DFT results

r2SCAN run on UAl3 in Pm-3m, +1.5% uniaxial strain along [001] (remark: not the ground state; doubtful) finished: ⟨vF⟩ = 3.972 10⁵ m/s
r2SCAN run on trigonal diniobium carbide (Nb₂C) in No. 164 (remark: doubtful) finished: ⟨vF⟩ = 3.140 10⁵ m/s
vdW-DF-cx run on tetragonal Fe₃Ni in No. 123 (remark: doubtful) finished: ⟨vF⟩ = 2.287 10⁵ m/s
TASK run on 3R-niobium disulfide, uniaxial strain ∥ [11-20]: +2% finished: ⟨vF⟩ = 2.230 10⁵ m/s
PBEsol run on Ti3Sn in Pm-3m (remark: doubtful) finished: ⟨vF⟩ = 2.012 10⁵ m/s
OFR2 run on HfPo in P63/mmc (remark: doubtful) finished: ⟨vF⟩ = 3.959 10⁵ m/s
PBEsol run on tetragonal ZrInAl₂ in No. 123 (remark: doubtful) finished: ⟨vF⟩ = 6.156 10⁵ m/s
HSE06 run on PbS in Pm-3m, at 6 GPa finished: ⟨vF⟩ = 5.336 10⁵ m/s
SCAN run on In2Si in Fm-3m finished: ⟨vF⟩ = 9.046 10⁵ m/s
rSCAN run on cubic RuNi₃ in No. 221 (remark: doubtful) finished: ⟨vF⟩ = 2.561 10⁵ m/s
BEEF-vdW run on hexagonal boron monosulfide (BS) in No. 186 (remark: doubtful) finished: ⟨vF⟩ = 6.702 10⁵ m/s
LDA (VWN) run on trigonal thallium(I) selenide (Tl₂Se) in No. 164, same cell size and shape as In₂Se (remark: doubtful) finished: ⟨vF⟩ = 7.448 10⁵ m/s
rSCAN run on hexagonal aluminum (Al) in No. 191 (remark: doubtful) finished: ⟨vF⟩ = 14.38 10⁵ m/s
MVS run on tetragonal Au₂AgSb in No. 123 (remark: doubtful) finished: ⟨vF⟩ = 8.322 10⁵ m/s
r²SCAN-L run on tetragonal W₂RuPt in No. 123 finished: ⟨vF⟩ = 6.108 10⁵ m/s
PBEsol run on L12 Pt3Ag in Pm-3m finished: ⟨vF⟩ = 4.325 10⁵ m/s
r2SCAN run on monoclinic ordered Si₀.₅Sn₀.₂₅Ge₀.₂₅ in No. 12 finished: ⟨vF⟩ = 9.173 10⁵ m/s
r2SCAN run on HfPdHg2 in P4/mmm (remark: doubtful) finished: ⟨vF⟩ = 4.765 10⁵ m/s
SCAN+rVV10 run on rhombohedral Hf₂GaC in No. 160 finished: ⟨vF⟩ = 6.389 10⁵ m/s
HSE06 run on SiPd2 in I4/mmm (remark: doubtful) finished: ⟨vF⟩ = 10.26 10⁵ m/s
PBEsol run on tetragonal MnCd₂ in No. 123, same cell size and shape as MnAl₂ (remark: doubtful) finished: ⟨vF⟩ = 3.571 10⁵ m/s
HSE06 run on orthorhombic AgPdNiGa in No. 47 (remark: doubtful) finished: ⟨vF⟩ = 5.822 10⁵ m/s
PBEsol run on ScSb in Pm-3m (remark: doubtful) finished: ⟨vF⟩ = 2.939 10⁵ m/s
r2SCAN run on L12 FePd3 in Pm-3m, at 7.5 GPa (remark: doubtful) finished: ⟨vF⟩ = 3.808 10⁵ m/s